Computed values

A two-dimensional crystal of iron monosulfide was studied in DFT (LDA), where its density of states within about 0.2 eV of the Fermi energy equals 0.501 states/eV per atom. Within DFT-PBEsol, Re2SSe2Te (P-3m1, trigonal) is found to have a density of states within about 0.4 eV of the Fermi energy of 0.716 states/eV per atom, a spin polarization around the Fermi energy of 7.21 % and a largest single-site spin moment (m_max) of 0.285 μ_B. AuPdSn8 (C222, orthorhombic) was studied in DFT-r2SCAN (remark: doubtful: it includes the strain energy of another functional's geometry), where its formation energy from the elements equals -0.08 eV per atom. Within DFT-PBE, In2O6W (P42/mnm, tetragonal) (-2% biaxial strain in the (001) plane) is found to have a strain energy per atom of 9.165 meV/atom and an average in-plane stress (tensile positive) of -5.907 GPa. Within DFT-PBEsol, PdPtTe2 (P-3m1, trigonal) is found to have a mean atomic volume of 21.2 Å^3/atom. Within DFT-PBEsol, AlC6Ta8Ti (P-6m2, hexagonal) is found to have a density of states within about 0.4 eV of the Fermi energy of 0.452 states/eV per atom, a spin polarization around the Fermi energy of 2.91 % and a largest single-site spin moment (m_max) of 0.241 μ_B. Within MACE-MPA-0 (machine-learned potential), Al3AsB2Sb4 (Imm2, orthorhombic) is found to have a bulk modulus K of 65 GPa. monoclinic tungsten diphosphide (-1.5% uniaxial strain along [010]) was studied in DFT-PBEsol, where its density of states within about 0.2 eV of the Fermi energy equals 0.263 states/eV per atom, its strain energy per atom equals 3.114 meV/atom and its uniaxial stress σ (positive in tension) equals -4.489 GPa. AsIn5P4 (I-4m2, tetragonal) (+1.5% biaxial strain in the (001) plane, other dimensions held) was studied in DFT-PBE, where its strain energy per atom equals 4.597 meV/atom and its average in-plane stress (tensile positive) equals 1.772 GPa. Within PET-OMat-S (machine-learned potential), O3-type NaS2V (remark: not the ground state) is found to have a lowest zone-center optical phonon frequency (negative if imaginary) of 134.3 cm-1. Within DFT-PBEsol, LuO6Y3 (R3, rhombohedral) (+3.6% biaxial strain in the (0001) plane) is found to have a CBM effective mass of 0.45 mₑ. Within DFT-PBEsol, BaO6SnSrTi (Pmmm, orthorhombic) (+0.5% uniaxial strain along [001]) is found to have a CBM effective mass of 0.40 mₑ. Within DFT-r2SCAN, InGaPSb (Pmm2) is found to have a mean atomic volume of 27.2 Å^3/atom. Within SevenNet-0 (machine-learned potential), BaO6Ti3 (P4/mmm, tetragonal) is found to have a mean atomic volume of 12.1 Å^3/atom. Within DFT-PBEsol, MoN2Ti (Pmm2, orthorhombic) (on the lattice of CrMoN2) is found to have a density of states within about 0.2 eV of the Fermi energy of 0.071 states/eV per atom. Al2GaIn2P5 (Cm, monoclinic) (-3% biaxial strain in the (010) plane, other dimensions held) was studied in HSE06@PBE, where its calculated energy gap equals 2.13 eV.